First-principles data

Compound	Symmetry	Functional	Mean atomic volume [Å3/atom]
GaIn2As2Sb	P3m1	MACE-MPA-0 (machine-learned potential)	30